Simulation summary

Within DFT-HSE06, zinc-blende AlP [F-43m, no. 216] (-1.5% biaxial strain in the (111) plane) is found to have a theoretical smallest direct gap of 4.228 eV. As measured, unstrained AlP (F-43m) has a smallest direct gap of 3.6 eV (298 K, at zone centre).
Within DFT-PBEsol, CsYSeTe [R3m] is found to have a theoretical smallest direct gap of 1.682 eV.